[r2SCAN meta-GGA] orthorhombic O5WZn2 in P21212, No. 18: theoretical density = 6.92 g/cm^3, energy above the lowest-energy combination of other phases = 91 meV per atom, cohesive energy = 5.06 eV per atom
[r2SCAN+U] NaMn2O3 in P-31m: modulus of elasticity in shear = 40 GPa, elastic modulus (E) = 107 GPa
[r2SCAN meta-GGA] Mn3Ru3Sn2 in P-6m2: stabilisation energy of non-collinear magnetic order with respect to the lowest-energy collinear order = 9.4 meV per magnetic atom, frozen-geometry noncollinear (NCL) energy gain = 12.7 meV per magnetic atom, E(lowest coplanar or collinear) − E(noncoplanar) = 0.0 meV per magnetic atom, stabilization energy of the most stable spin configuration found, collinear or not, relative to the trial's own configuration = 9.4 meV per magnetic atom, angle between the nearest non-collinear spins = 119 degrees, net magnetisation per magnetic atom with non-collinear spins allowed = 0.69 Bohr magnetons
[r2SCAN meta-GGA] cubic Ga7Pt4 in P-43m, No. 215: formation energy per atom = -0.53 eV per atom